Computed values

Formula; System; Method; Remark; Result
hydrogen–nickel neutral-atom pair in isolation; lowest electronic state found, the interaction energy over the bare nuclei's repulsion; scalar-relativistic r²SCAN; not checked against measurements; "screening function Φ(R = 0.25 Å) 0.246; screening function Φ(R = 0.3 Å) 0.190; screening function Φ(R = 0.35 Å) 0.147; screening function Φ(R = 0.4 Å) 0.115; screening function Φ(R = 0.45 Å) 0.0899; screening function Φ(R = 0.5 Å) 0.0711"
an isolated pair of neutral Ne and Br atoms; lowest electronic state found, the interaction energy over the bare nuclei's repulsion; scalar-relativistic r²SCAN; not checked against measurements; "screening function Φ(R = 0.15 Å) 0.344; screening function Φ(R = 0.2 Å) 0.267; screening function Φ(R = 0.25 Å) 0.213; screening function Φ(R = 0.3 Å) 0.168; screening function Φ(R = 0.35 Å) 0.133; screening function Φ(R = 0.4 Å) 0.107"
an isolated pair of neutral As atoms; lowest electronic state found, the interaction energy over the bare nuclei's repulsion; scalar-relativistic r²SCAN; not checked against measurements; "screening function Φ(R = 0.6 Å) 0.0373; screening function Φ(R = 0.7 Å) 0.0248; screening function Φ(R = 0.8 Å) 0.0160; screening function Φ(R = 0.9 Å) 0.0107; screening function Φ(R = 1 Å) 0.00737; screening function Φ(R = 1.1 Å) 0.00512"
an isolated pair of neutral Al and Cl atoms; lowest electronic state found, the interaction energy over the bare nuclei's repulsion; scalar-relativistic r²SCAN; not checked against measurements; "screening function Φ(R = 0.4 Å) 0.136; screening function Φ(R = 0.45 Å) 0.113; screening function Φ(R = 0.5 Å) 0.0924; screening function Φ(R = 0.6 Å) 0.0635; screening function Φ(R = 0.7 Å) 0.0455; screening function Φ(R = 0.8 Å) 0.0338"
an isolated pair of neutral Mo and Tc atoms; lowest electronic state found, the interaction energy over the bare nuclei's repulsion; scalar-relativistic r²SCAN; not checked against measurements; "screening function Φ(R = 0.3 Å) 0.124; screening function Φ(R = 0.35 Å) 0.0984; screening function Φ(R = 0.4 Å) 0.0794; screening function Φ(R = 0.45 Å) 0.0626; screening function Φ(R = 0.5 Å) 0.0503; screening function Φ(R = 0.6 Å) 0.0341"
zirconium–tantalum neutral-atom pair in isolation; lowest electronic state found, the interaction energy over the bare nuclei's repulsion; scalar-relativistic r²SCAN; "not checked against measurements; r2SCAN's free Zr atom has a configuration that isn't the lowest in CCSD(T); lacks spin-orbit coupling, which matters here"; "screening function Φ(R = 1.1 Å) 0.00348; screening function Φ(R = 1.2 Å) 0.00234; screening function Φ(R = 1.3 Å) 0.00154; screening function Φ(R = 1.4 Å) 0.000975; screening function Φ(R = 1.5 Å) 0.000581; screening function Φ(R = 1.6 Å) 0.000313"
chromium–bromine neutral-atom pair in isolation; lowest electronic state found, the interaction energy over the bare nuclei's repulsion; scalar-relativistic r²SCAN; not checked against measurements; "screening function Φ(R = 1.2 Å) 0.00474; screening function Φ(R = 1.3 Å) 0.00327; screening function Φ(R = 1.4 Å) 0.00219; screening function Φ(R = 1.5 Å) 0.00138; screening function Φ(R = 1.6 Å) 0.000780; screening function Φ(R = 1.8 Å) -2.14e-07"
yttrium–tantalum neutral-atom pair in isolation; lowest electronic state found, the interaction energy over the bare nuclei's repulsion; scalar-relativistic r²SCAN; not checked against measurements; "screening function Φ(R = 0.8 Å) 0.0114; screening function Φ(R = 0.9 Å) 0.00784; screening function Φ(R = 1 Å) 0.00539"